With r2SCAN with HSE06 band edges, we obtain for Ni_Si in zircon-type ZrSiO4 (at the chemical-potential limit giving the lowest formation energy, Δμ(Ni) = -1.31 eV, Δμ(Si) = -7.11 eV (elemental references)) (remark: an unsure finite-size correction; not checked against measurements) a formation energy with Fermi level at valence band top (charge -4) of 21.33 eV. With r2SCAN, we obtain for 3C-SiC:S (F-43m, [S] = 3.0×10²¹ cm⁻³, 6.25% of Si sites) (neutral impurities periodically arranged on sites of 3m symmetry, undoped crystal's r2SCAN cell dimensions, no spin-orbit interaction) (remark: not checked against measurements; another form is close in energy, and other methods may prefer it; one dopant per cell can't show mixed charge states) a number of free carriers per dopant in the host's bands of 0.00. Calculations on Cl randomly substituted for Si in TiSi2 (Fddd, no. 70) (2.9 defects per 100 lattice sites, i.e. 4% of the Si sublattice) with LDA on PBEsol geometries yield a density of states at the Fermi level of 0.30 states/(eV atom). Calculations on Sc_Zr-Cl_O in monoclinic ZrO2 (P21/c, no. 14) (charge -1, spin 1/2, on the O site with 3 Zr at a mean 2.09 Å, about C1 symmetry, nucleus: Zr with 7 O at 2.05 to 2.30 Å, 3.29 Å from the atom with the most spin) with PBEsol on HSE06 geometries (remark: hardly checked against measurements for such a metal; the orbital term is left out, and may be large; the isotropic part lacks core polarization) yield an axial ⁹¹Zr hyperfine coupling b (A∥ = a + 2b) of -1.11 MHz. Calculations on Rh migration by the vacancy mechanism in Ni3Si (Pm-3m) (on Ni's site, paired with a vacancy of Ni) with optB86b-vdW on r2SCAN geometries (remark: not checked against measurements; an upper bound; activation energies built on it missed their lab check) yield a migration barrier (in all three dimensions) of 1.09 eV and a top of the highest hop in which the guest moves (above the lowest guest-vacancy pair) of 0.95 eV. With PBEsol + Landauer transport, we obtain for Zn at the Σ3 (112)[1-10] symmetric tilt grain boundary in fcc Ir (substituting for Ir, 5.52 solute atoms per nm²) (remark: the same calculation in r2SCAN missed its lab check on pure metals' clean boundaries; may not be converged) a specific resistance added to the clean boundary's of 0.413 fΩ m², a specific resistance of 0.976 fΩ m², a mean electron reflection probability of 66.3 % and a Landauer conductance per area of 0.6791 ×10¹⁵ S/m². With HSE06 on r2SCAN geometries, we obtain for ZnSe:Na (F-43m, [Na] = 1.4×10²¹ cm⁻³, 6.25% of the Zn sublattice) (periodically doped with neutral impurities, r2SCAN cell parameters from before doping, excluding SOC) (remark: not checked against measurements) a shift of the valence band edge on doping (aligned at the host's cores) of 0.120 eV, a spectral weight kept by the valence band edge of 93 %, a share of the valence band edge on Na of 0.2 %, a shift of the conduction band edge on doping (aligned at the host's cores) of 0.205 eV, a spectral weight kept by the conduction band edge of 94 % and a share of the conduction band edge on Na of 0.5 %. With HSE06-D3(BJ), we obtain for the band of the bend of OH bonded to Si (mixed with the Si-O stretch of OH bonded to Si; one mode per cell) at the reacting site before the step O-HfBr3* + H2S → O-HfBr2(SH)* + HBr (earlier: HfBr4 binds at O-H and loses Br as HBr) on low-cristobalite SiO2(101) (single-silanol coverage: 4.9 nm⁻²) (1.6 nm² surface cell) (remark: not checked against measurements) an infrared intensity (per cell, field normal to the surface) of 43 km/mol. With BEEF-vdW on rev-vdW-DF2 geometries, we obtain for an ordered monolayer of the sulfonic acid C8H18O3S (R-SO3H → RSO3* + H*, R = octyl, H* on a surface anion) on uncovered (10-10) surface of hexagonal wurtzite-type ZnO (areal density 2.39 nm⁻², 2-molecule supercell) (remark: this kind of calculation missed its lab check; such changes were mostly too negative) a change in work function on coating (the step in the vacuum level, with no band bending) of 0.34 eV. Calculations on Ni on Y's site in orthorhombic YF3 (Pnma) with DD-RSH-CAM (remark: this charge state isn't settled) yield a distance from the Ni atom to its nearest neighbour, F (charge -1) of 1.96 Å, a displacement of the Ni atom from the lattice site (charge -1) of 0.51 Å, a distance from the Ni atom to its nearest neighbour, F (charge -2) of 2.07 Å, a displacement of the Ni atom from the lattice site (charge -2) of 0.78 Å, a distance from the Ni atom to its nearest neighbour, F (charge -3) of 1.91 Å and a displacement of the Ni atom from the lattice site (charge -3) of 1.41 Å. With r2SCAN on r2SCAN+rVV10 geometries, we obtain for a free-standing (110) slab of monoclinic (P21/c) Hf0.5Zr0.5O2 with 8 cation layers (alternating planes of hafnium and zirconium, uptake of 1 HCl per 38 Å² cell on each face) (remark: not checked against measurements; sensitive to the arrangement of H) a magnitude of the difference between its faces' vacuum levels of 0.13 eV. Calculations on Pb_Si in β-Si3N4 (charge -1, spin 1/2, about Cs symmetry, nucleus: Si with 4 N at 1.66 to 1.77 Å, 3.08 Å from the atom with the most spin, mean of 2 alike) with HSE06 (remark: this charge is never the stable one; the isotropic part lacks core polarization) yield a principal ²⁹Si hyperfine value (smallest in size) of 2.94 MHz, a principal ²⁹Si hyperfine value (middle in size) of 6.26 MHz and a principal ²⁹Si hyperfine value (largest in size) of 6.96 MHz.